Computed values

potassium thallium oxide KTlO2 (space group #166); r2SCAN shifted to the HSE06 gap; theoretical E_onset − Eg: 0.61 eV; energy at which direct absorption first reaches 10 per micrometre: 3.28 eV; optical absorption coefficient for vertical transitions at a wavelength of 589 nm: 0.00 per μm; ideal solar cell efficiency for a 0.5 μm thick absorber with direct absorption only: 9.6 %
GaCdON (space group #29); r2SCAN shifted to the HSE06 gap; theoretical E_onset − Eg: 0.02 eV; energy at which direct absorption first reaches 10 per micrometre: 2.73 eV; optical absorption coefficient for vertical transitions at a wavelength of 589 nm: 5.1 per μm; ideal solar cell efficiency for a 0.5 μm thick absorber with direct absorption only: 28.7 %
strontium tin selenide SrSnSe2 (space group #14); r2SCAN+rVV10 shifted to the HSE06 gap; theoretical E_onset − Eg: 0.11 eV; energy at which direct absorption first reaches 10 per micrometre: 1.99 eV; optical absorption coefficient for vertical transitions at a wavelength of 589 nm: 12 per μm; ideal solar cell efficiency for a 0.5 μm thick absorber with direct absorption only: 28.1 %
Ag(O2)F (space group C2221); r2SCAN shifted to the HSE06 gap; theoretical E_onset − Eg: 0.12 eV; energy at which direct absorption first reaches 10 per micrometre: 2.49 eV; optical absorption coefficient for vertical transitions at a wavelength of 589 nm: 0.00 per μm; ideal solar cell efficiency for a 0.5 μm thick absorber with direct absorption only: 13.0 %